## CoFeAs [F-43m]
PET-OMat-S (machine-learned potential) results
volume: 13.4 A^3/atom

## Mn6CN2 [P-31m], at 10 GPa
DFT-PBEsol results
volume: 9.0 A^3/atom

## AgBGe4N4 [P-43m]
PBEsol+D3(BJ) results
volume: 29.9 A^3/atom

## ZrMn6GaSn5 [P-6m2]
SevenNet-l3i5 (machine-learned potential) results
volume: 17.1 A^3/atom

## MnFe4Al3 [P4/mmm], -1% uniaxial strain along [001]
PET-OMat-S (machine-learned potential) results
volume: 11.5 A^3/atom

## CuAu6Al [P4/mmm]
MACE-MPA-0 (machine-learned potential) results
volume: 17.0 A^3/atom

## AlGaSSe2 [Pmm2]
SG4 results
volume: 26.9 A^3/atom

## TiNbN2 [P4/mmm], +0.8% biaxial strain parallel to (001)
DFT-PBEsol results
volume: 10.1 A^3/atom

## Zn4STe3 [R3m]
DFT (LDA) results
volume: 25.5 A^3/atom

## LaYAsSb [R3m]
DFT-PBEsol results
volume: 28.4 A^3/atom

## ScBiO2 [R-3m]
DFT-PBEsol results
volume: 15.8 A^3/atom

## Nb7C2N5 [Immm], Immm ordered phase, 48% dissimilar pairs
DFT-r2SCAN results
volume: 10.9 A^3/atom